Computed values

| formula | symmetry | system | method | remark | result |
|---|---|---|---|---|---|
| B1 zirconium(III) nitride | - | - | DFT (LDA) | - | density of states within about 0.2 eV of the Fermi energy 0.327 states/eV per atom; mean carrier speed at the Fermi energy 10.34 10⁵ m/s |
| YSc3B4O12 | R32 | - | MACE-MPA-0+D3(BJ) (machine-learned potential) | without LO-TO splitting | maximum zone-center phonon frequency (no LO-TO splitting) 1237 cm^-1 |
| BaAl2SnO6 | R32 | external pressure of 3 GPa | DFT (PBE) | - | V/N 11.2 Å^3/atom |
| Al2PAs | R3m | +0.5% biaxial strain in the (0001) plane | PBE0@PBE | - | calculated bandgap energy 2.73 eV |